Within r2SCAN+rVV10 on r2SCAN geometries, one impact of a neutral 25 eV Ar atom on OH-terminated Si(111) (incident along the normal, aimed at a point 0.1 Å from the highest Si atom, on a line that passes 0.70 Å from H 2.1 Å above the top and 0.18 Å from O 1.7 Å above the top, slab at 0 K, at the moment of the greatest force on the projectile) (remark: not checked against measurements; one trajectory, not a mean) is found to have a potential energy (relative to the slab at rest and the projectile far away) of 10.90 eV.